compound & space group & case & theory & remark & result \\
\hline
diamond (C) & - & oxygen–aluminum complex (O_{C}–Al_{C}), charge +1, atom: Al with 1 O at 1.75 Å and 3 C at 1.76 Å, part of the defect & HSE06 ΔSCF on r²SCAN geometries & such values missed their lab check, which had only other elements & Al 2p XPS chemical shift vs. Al on the C site (q = -1) 3.22 eV \\
Mo(110) under a methylated silica monolayer that faces it with 4 hydroxyl groups per Si8O12 cell & - & a model of a low-k dielectric & RPBE+D4 & not checked against measurements; an idealized interface; its dispersion energy is unsure & work of adhesion 0.421 J/m2 \\
two-atom system of uncharged Li and Tc in free space & - & lowest-lying state found, central collision (b = 0), energy in the centre-of-mass frame & scalar-relativistic Hartree-Fock & not checked against measurements & distance of closest approach r_0 at E = 1 eV 2.162 angstrom; distance of closest approach r_0 at E = 3 eV 1.723 angstrom; distance of closest approach r_0 at E = 10 eV 1.281 angstrom; distance of closest approach r_0 at E = 30 eV 0.983 angstrom; distance of closest approach r_0 at E = 100 eV 0.713 angstrom; distance of closest approach r_0 at E = 300 eV 0.502 angstrom \\
CrB-type ScSi & Cmcm & (110) top surface, current along [001], single crystal with fully diffuse surfaces & r²SCAN + a Boltzmann size-effect model & not checked against measurements; its bulk resistivity comes from a calculation that missed its lab check & electrical resistivity as a 5 nm thin film at 295 K 12.2 uOhm cm; electrical resistivity as a 10 nm thin film at 295 K 10.4 uOhm cm; electrical resistivity as a 20 nm thin film at 295 K 9.50 uOhm cm \\
formation of CH₃CH₂CH* and H* from CH₃CH₂CH₂* on the Mo/N-terminated β-Mo₂N(001) slab & - & - & rev-vdW-DF2 & - & d_TS(C-H), breaking bond 1.68 angstrom; ν‡ (magnitude of the imaginary frequency, fixed slab) 768 cm-1; net QTAIM charge on the adsorbate in the transition state -0.67 e; ZPE(TS) − ZPE(reactant state) -0.16 eV \\
GaN (space group P6_3mc) doped with 9.2×10²⁰ cm⁻³ of Zn replacing 2.08% of the Ga atoms & - & periodic dopants in charge state q = 0, undoped lattice parameters from r2SCAN, w/o SOC & r²SCAN & the same calculation in HSE06 missed its lab check & increase in the optical gap ΔE_g,opt 0.147 eV; optical effective mass of the valence-band holes 1.63 mₑ; intraband plasma frequency 0.880 eV \\
clean TiN (100) facet & - & reaction [CH3O]* + Ru(PhEt)(Et-chd) → [CH3O]Ru(PhEt)* + Et-chd (Ru(PhEt)(Et-chd) = (1-ethyl-1,4-cyclohexadiene)(ethylbenzene)ruthenium) at a full inhibitor layer of trimethoxy(propyl)silane (bound by Si(nPr)(OMe)3 → SiC5H13O2* + CH3O*; 1.7 per nm²), slab cell with a surface area of 1.78 nm² & optB88-vdW//r²SCAN+rVV10 & not checked against measurements; a spectator ligand has slipped on or left its metal; the separated products may be too high & reaction energy from the separated reactants to the separated products 0.66 eV \\
amorphous HfO₂ surface bearing 6.7 OH groups per nm² & - & reaction C4H10N* + H2O → BuNH2 + OH* at a full inhibitor layer of butylamine (bound by BuNH2 + OH* → C4H10N* + H2O; 4.2 per nm²), slab cell with a surface area of 1.19 nm² & r²SCAN+rVV10 & this method missed its lab check on layers' densities and losses; one patch of a glass that a learned potential made & reaction energy to the adsorbed products, relative to the separated reactants -0.87 eV; reaction energy from the separated reactants to the separated products -0.13 eV; product desorption energy 0.74 eV \\
the gas-phase abstraction ScBr3 + SiH3 → ScBr2 + SiH3Br & - & - & transition-state theory with Eckart tunneling on PW6B95-D3(BJ)//ωB97X-D3(BJ) & not checked against measurements; in ωB97M-V at 300 °C it's limited by the products' separation, so only an upper bound; overstated, as the saddle lies below the reactants & log10 of the bimolecular rate constant in cm³/(molecule·s) at 100 °C (high-pressure limit) -15.0; log10 of the bimolecular rate constant in cm³/(molecule·s) at 200 °C (high-pressure limit) -13.9; log10 of the bimolecular rate constant in cm³/(molecule·s) at 300 °C (high-pressure limit) -13.1; log10 of the bimolecular rate constant in cm³/(molecule·s) at 400 °C (high-pressure limit) -12.5 \\
aqueous cleavage of the Ge-Ge bond of GeH2(GeH3)-GeH3 (a cluster model of germanium) by water (helped by ethylenediamine) & - & reactants plus 3 explicit H2O, etchant conc. 1 M, direct non-adduct route & ωB97M-V/SMD//B3LYP-D4 & this method missed its lab check & reactant-complex free energy at 25 °C, referenced to the free reactants 23.0 kJ/mol; ΔG of the intermediate vs. separated reactants (bond broken, new group bound to the center, 25 °C) 100.7 kJ/mol; relative free energy of the second transition structure (H transfer) at 25 °C, with the sum of the isolated reactants set to zero 129.3 kJ/mol; free energy of the product complex with respect to the isolated reactants at 25 °C 40.2 kJ/mol \\
MnP-type NiSi & - & vacancy–cobalt complex (V_{Ni}–Co_{Ni}), lowest-energy structure on the migration pathway & RPBE & a rival form or path lies close; not checked against measurements & defect relaxation volume -5.7 Å3 \\
surface reaction SiCl₂N(C(CH₃)(NCH₃))(CH₃)(ads) → Me-amd(ads) + SiCl₂(ads) on CoSi(100) (Co/Si termination) & - & Me-amd: N,N'-dimethylacetamidinate & harmonic transition-state theory on r²SCAN+rVV10//rev-vdW-DF2 & the same calculation in rev-vdW-DF2 missed its lab check on barriers; the slab's lower magnetic state isn't used & log₁₀ of the forward rate constant k_f (s⁻¹) at 200 °C 6.2; log₁₀ of the forward rate constant k_f (s⁻¹) at 300 °C 7.4; log₁₀ of the forward rate constant k_f (s⁻¹) at 400 °C 8.2; log10 of the backward rate constant in site⁻¹ s⁻¹ at 300 °C and unit coverages 6.9 \\